- Li2AgAuI4 [#121]: r²SCAN+rVV10 shifted to the HSE06 gap onset of direct absorption at 1 per μm 2.98 eV, calculated onset above band gap 0.04 eV, onset of direct absorption at 10 per μm 3.83 eV, direct absorption at 589 nm 0.00 per μm, efficiency of an ideal solar cell 0.5 μm thick by direct absorption 4.6 %
- Cs2BaI4 [#12]: r²SCAN+rVV10 shifted to the HSE06 gap onset of direct absorption at 1 per μm 4.90 eV, calculated onset above band gap 0.64 eV, onset of direct absorption at 10 per μm 5.33 eV, direct absorption at 589 nm 0.00 per μm, efficiency of an ideal solar cell 0.5 μm thick by direct absorption 0.0 %
- Eu3GaO6 [Cmc21]: r²SCAN shifted to the HSE06 gap onset of direct absorption at 1 per μm 3.27 eV, calculated onset above band gap 0.06 eV, onset of direct absorption at 10 per μm 3.32 eV, direct absorption at 589 nm 0.00 per μm, efficiency of an ideal solar cell 0.5 μm thick by direct absorption 2.4 %
- PbSiF6 [R-3m]: r²SCAN shifted to the HSE06 gap + spin-orbit coupling onset of direct absorption at 1 per μm 7.05 eV, calculated onset above band gap 0.19 eV, onset of direct absorption at 10 per μm 7.05 eV, direct absorption at 589 nm 0.00 per μm, efficiency of an ideal solar cell 0.5 μm thick by direct absorption 0.0 %